First-principles data

compound & symmetry & method & mean Zr-site bond distance (CN = 8) [Å] \\
\hline
WZr3SeTe7 & Pm & r2SCAN+rVV10 & 3.097 \\